Computed values

According to PBEsol, PbSi4C (Imm2, #44) (remark: without LO-TO splitting) has a highest optical phonon frequency at Γ of 643 cm⁻¹.

At the r²SCAN level, Sr2Ca2Ru4SiGe3 (I4mm) (remark: without LO-TO splitting) shows a highest optical phonon frequency at Γ of 368 cm⁻¹.